1. Ti2CTe2 (I4/mmm, No. 139), As-for-Te substitution, substitution level 1/10: rVV10 substitution energy 0.43 eV
2. Mg2K2SbAs (C2/c, No. 15), Se-for-As substitution, substitution level 1/4: GGA-PBEsol (remark: doubtful) substitution energy -0.11 eV
3. AlInPAs (Pm, No. 6), Sn-for-As substitution (site 2 of 3), substitution level 1/6: GGA-PBE substitution energy 1.86 eV
4. Sb2STe2 (R3m, No. 160), Br-for-Te substitution (6-fold site), substitution level 1/14: PBE+D3(BJ) (remark: doubtful) substitution energy -0.46 eV
5. InCuSe2 (P-4m2, No. 115), Sn-for-In substitution, substitution level 1/8: PET-OMAD-S (machine-learned potential) substitution energy 0.82 eV
6. TiHfSrPbO6 (Pmm2, No. 25), Ni-for-Hf substitution, substitution level 1/4: r²SCAN substitution energy 9.30 eV
7. SnZnMgGeO6 (R3, No. 146), Al-for-Zn substitution, substitution level 1/4: r2SCAN+rVV10 substitution energy -1.50 eV
8. VSnS4 (P2/m), Sb substituting for Sn, 1 in 4: DFT-LDA (remark: not the ground state; doubtful: it includes the strain energy of another functional's geometry) substitution energy 0.34 eV
9. ordered Ge0.1Si0.9 (I-4, No. 82), B-for-Si substitution (site 1 of 3), substitution level 1/27: SCAN (remark: doubtful: it includes the strain energy of another functional's geometry) substitution energy 0.91 eV
10. GeSSe (C2, No. 5), Ga-for-Ge substitution, substitution level 1/12: PBE+D3(BJ) (remark: doubtful: it includes the strain energy of another functional's geometry) substitution energy 0.15 eV
11. Sn2SiGe3 (P3m1, No. 156), Ga-for-Sn substitution (site 2 of 2), substitution level 1/8: GGA-PBE substitution energy -0.13 eV
12. PtSSe (P3m1), Bi substituting for Pt (next to 6 Se), 1 in 8: SevenNet-l3i5+D3(BJ) (machine-learned potential) substitution energy 0.65 eV
13. AuYO2 (P6_3/mmc, No. 194), H-for-O substitution, 1-in-16 doping, with -1.5% equibiaxial strain parallel to (0001): SevenNet-l3i5 (machine-learned potential) substitution energy 3.75 eV
14. HfTiGe2Si2 (F222), Zr substituting for Ti, 1 in 6: rev-vdW-DF2 (remark: doubtful: it includes the strain energy of another functional's geometry) substitution energy -0.40 eV
15. TiZr2HfN4 (P2/m, No. 10), W-for-Zr substitution (site 2 of 2), substitution level 1/8: MACE-MPA-0 (machine-learned potential) substitution energy 3.04 eV
16. Al3InAsSb3 (R3m, No. 160), Hg-for-In substitution, substitution level 1/4: GGA-PBEsol substitution energy 0.46 eV
17. rocksalt PbSe (Fm-3m, No. 225), S-for-Se substitution, substitution level 1/16: GGA-PBEsol substitution energy 0.03 eV
18. ordered HfS1.2Se0.8 (P3m1, No. 156), Y-for-Hf substitution (site 4 of 5), substitution level 1/15: PBE+D3(BJ) substitution energy 0.24 eV
19. Sr2H2ClBr (P4mm, No. 99), S-for-Cl substitution, substitution level 1/4: PBE+D3(BJ) (remark: doubtful: it includes the strain energy of another functional's geometry) substitution energy 2.77 eV
20. ordered Sn0.5Ge0.5 (P3m1, No. 156), Ga-for-Sn substitution (site 3 of 4), substitution level 1/16: SevenNet-l3i5 (machine-learned potential) substitution energy 0.01 eV
21. MoTaS2Te2 (P3m1, No. 156), P-for-S substitution (next to 3 Mo), substitution level 1/8: MACE-MPA-0 (machine-learned potential) (remark: doubtful: it includes the strain energy of another functional's geometry) substitution energy 1.18 eV
22. Al5GaAs6 (Pmm2, No. 25), P-for-As substitution (site 2 of 4), substitution level 1/12: GGA-PBEsol substitution energy -0.19 eV
23. ordered Sc0.5In0.5N (Pmn2_1, No. 31), S-for-N substitution (next to 1 In and 3 Sc), substitution level 1/16: GGA-PBEsol substitution energy 0.52 eV
24. SnPtSe4 (P2/m), As substituting for Se (next to 1 Pt and 2 Sn), 1 in 16: rev-vdW-DF2 substitution energy 0.86 eV